First-principles data

PBE0-D3(BJ)/SMD//B3LYP-D4 run on oxidation of the Si–Si bond in the silicon cluster model Si(OH)2F–SiH3 by aqueous peracetic acid, 3 further explicit waters, etchant at 1 mol/L, multistep oxidation (remark: this method missed its lab check) finished: free energy of the pre-reaction complex with respect to the isolated reactants at 25 °C = 12.1 kJ mol⁻¹, G(TS1) − ΣG(isolated reactants) at 25 °C (Si–O bond formation and 2 H transfers) = 46.7 kJ mol⁻¹, ΔG(separated reactants → intermediate adduct) at 25 °C = 44.8 kJ mol⁻¹, free energy of the second transition state (Si–O bond forming, Si–Si and O–O bonds breaking, hydrogen transfer) with respect to the isolated reactants at 25 °C = 51.8 kJ mol⁻¹, Gibbs energy ΔG of the post-reactive complex relative to the reactants at infinite separation (25 °C) = -519.2 kJ mol⁻¹
PBE0-D3(BJ)/SMD//B3LYP-D4 run on NH3-induced splitting of the Si–N bond in a water-solvated silicon nitride cluster (Si(NHSiH3)2(OH)-NHSiH3), 3 further explicit waters, etchant at 1 mol/L, associative path (remark: this method missed its lab check) finished: free energy of the pre-reaction complex with respect to the isolated reactants at 25 °C = 16.7 kJ mol⁻¹, relative Gibbs energy of TS1 (Si-N formation, 25 °C, separated reactants taken as zero) = 91.1 kJ mol⁻¹, ΔG(separated reactants → intermediate adduct) at 25 °C = 79.7 kJ mol⁻¹, Gibbs energy ΔG of the post-reactive complex relative to the reactants at infinite separation (25 °C) = 30.7 kJ mol⁻¹
LC-ωPBE-D3(BJ)/SMD//B3LYP-D4 run on aqueous cleavage of the Si-O bond of Si(OH)-O at a corner of the cage Si4O6, whose other corners bear H (a cluster model of SiO2) by OH⁻, 3 further explicit waters, etchant at 1 mol/L, associative path (remark: this method missed its lab check) finished: free energy of the pre-reaction complex with respect to the isolated reactants at 25 °C = -30.1 kJ mol⁻¹, G(TS1) − ΣG(isolated reactants) at 25 °C (Si–O bond formation and 2 H transfers) = 33.2 kJ mol⁻¹, ΔG(separated reactants → intermediate adduct) at 25 °C = -21.7 kJ mol⁻¹, Gibbs free energy change ΔG on going from the separated reactants to the second TS (Si–O scission) at 25 °C = -12.3 kJ mol⁻¹, Gibbs energy ΔG of the post-reactive complex relative to the reactants at infinite separation (25 °C) = -88.3 kJ mol⁻¹
LC-ωPBE-D3(BJ)/SMD//B3LYP-D4 run on wet-chemical Si-H bond oxidation by aqueous Br2 in a SiH(SiH3)2-H cluster representing silicon, 3 further explicit waters, etchant at 1 mol/L, one-step oxidation (remark: this method missed its lab check) finished: free energy of the pre-reaction complex with respect to the isolated reactants at 25 °C = 24.0 kJ mol⁻¹, Gibbs energy ΔG of the post-reactive complex relative to the reactants at infinite separation (25 °C) = -227.7 kJ mol⁻¹
LC-ωPBE-D3(BJ)/SMD//B3LYP-D4 run on Ge–H bond cleavage by F⁻ in the germanium cluster model Ge(GeH3)2F–H in aqueous solution, 3 further explicit waters, etchant at 1 mol/L, associative path (remark: this method missed its lab check) finished: free energy of the pre-reaction complex with respect to the isolated reactants at 25 °C = 34.7 kJ mol⁻¹, ΔG(separated reactants → intermediate adduct) at 25 °C = 27.9 kJ mol⁻¹, G(TS2) − G(separated reactants) for the Ge–H bond-breaking and H-transfer step at 25 °C = 167.6 kJ mol⁻¹
ωB97M-V/SMD//B3LYP-D4 run on breaking of the Si-Ge bond in a cluster model of SiGe, SiH3-GeH3, on reaction with HF in the aqueous phase, 3 further explicit waters, etchant at 1 mol/L, associative path (remark: this method missed its lab check) finished: free energy of the pre-reaction complex with respect to the isolated reactants at 25 °C = 29.4 kJ mol⁻¹, G(TS1) − ΣG(isolated reactants) at 25 °C (Si–F bond formation and 2 H transfers) = 80.0 kJ mol⁻¹, ΔG(separated reactants → intermediate adduct) at 25 °C = 77.9 kJ mol⁻¹, ΔG‡ of TS2 (Si–Ge scission with 2 H transfers, 25 °C) measured from the separated reactants = 85.1 kJ mol⁻¹, Gibbs energy ΔG of the post-reactive complex relative to the reactants at infinite separation (25 °C) = -50.1 kJ mol⁻¹
ωB97M-V/C-PCM//B3LYP-D4 run on B(OH)2–OB(OH)2 + H2O (aqueous B–O cleavage assisted by H3PO4, B2O3 cluster model), 3 further explicit waters, etchant at 1 mol/L, associative path (remark: this method missed its lab check) finished: free energy of the pre-reaction complex with respect to the isolated reactants at 25 °C = 18.5 kJ mol⁻¹, relative Gibbs energy of TS1 (B-O formation, 25 °C, separated reactants taken as zero) = 41.7 kJ mol⁻¹, ΔG(separated reactants → intermediate adduct) at 25 °C = 33.8 kJ mol⁻¹, ΔG‡ of TS2 (B–O scission with 2 H transfers, 25 °C) measured from the separated reactants = 39.9 kJ mol⁻¹, Gibbs energy ΔG of the post-reactive complex relative to the reactants at infinite separation (25 °C) = 8.1 kJ mol⁻¹
ωB97M-V/SMD//B3LYP-D4 run on aqueous-phase Nb–O bond scission by HF + H3O⁺ in the Nb2O5 model cluster NbO(OH)2-ONbO(OH)2, 3 further explicit waters, etchant at 1 mol/L, its parts already together, a path on which the metal first binds the new group (remark: this method missed its lab check; includes the metal's uptake of water; the metal may hold too few waters; forms with a further bridge, which can be much lower, were left out) finished: free energy of the pre-reaction complex with respect to the isolated reactants at 25 °C = -37.3 kJ mol⁻¹, ΔG‡(TS1) vs. separated reactants (Nb–F formation + H transfer, 25 °C) = -13.5 kJ mol⁻¹, intermediate free energy referenced to the free reactants (bond not yet broken, entering group other than water bonded to the metal, 25 °C) = -77.4 kJ mol⁻¹, Gibbs free energy change ΔG on going from the separated reactants to the second TS (Nb–O scission) at 25 °C = -43.9 kJ mol⁻¹, Gibbs energy ΔG of the post-reactive complex relative to the reactants at infinite separation (25 °C) = -61.3 kJ mol⁻¹